Computed values

crystal & system & theory & remark & result \\
\hline
clean (001) surface of silicon with 2×1 periodicity & reaction SiH4(g) → SiH3* + H* (dissociative adsorption) at neighbouring atoms of two dimers in one row (bare Si and bare Si), 2.36 nm² cell & HSE06-D3(BJ)//r2SCAN+rVV10 & r2SCAN+rVV10 missed its lab check on barriers; a state with two lone dangling bonds may have a lower, spin-polarized form & energy barrier measured from the adsorbed state 0.50 eV; transition-state energy relative to the separated reactants -0.05 eV; reverse activation energy 2.09 eV; maximum uphill energy along the reaction pathway, from any state to any later one 0.50 eV \\
α-quartz SiO$_{2}$(0001) with 9.7 OH per nm², all in geminal Si(OH)2 pairs & etch step (*O)SiF3 + HF(g) + H2O(g) → *OH + H2O(g) + SiF4(g) (HF breaking the last Si-O back bond, with H2O as the proton's relay; once the site has reacted with 1 HF), 1.44 nm² cell & rev-vdW-DF2//r2SCAN+rVV10 & r2SCAN+rVV10 missed its lab check on barriers; a higher saddle may lie on the way & energy barrier referenced to an intermediate 1.22 eV; transition-state energy relative to the separated reactants -0.18 eV; backward barrier from an intermediate 1.06 eV; overall activation energy with desorption included, taken as the largest climb from any state to a later one 1.22 eV \\